Formula	Symmetry	Case	Theory	Average volume per atom [Å³ per atom]
BaIrNiCu	R3m	(0001) in-plane biaxial strain of +0.8%	HSE	21.2